Al8CoNiPt2Ru4 [I4/mmm]
functional: DFT-LDA
remark: doubtful: it includes the strain energy of another functional's geometry
mixing enthalpy with respect to P4/mmm Ru2PtCoAl4 and P4/mmm Ru2PtNiAl4: -0.513 meV atom⁻¹